Computed values

HSE06 ΔSCF on r²SCAN+rVV10 geometries run on hydroxylated α-Al2O3(0001), with 15.3 bridging OH per nm², Al atom (in C3H7AlO; bonded to O, and to 3 O of the surface) of the adsorbed product of the step O-H* + O-AlMe(OiPr)* → (O)2Al(OiPr)* + CH4 (earlier: AlMe2(OiPr) monomer binds at O-H and loses Me as CH4), coverage 0.73 per nm² (remark: not checked against measurements; the product may have lower forms) finished: Al 2p3/2 CLS (ref. Al bonded to O and 2 C in gas-phase DMAI) = -2.14 eV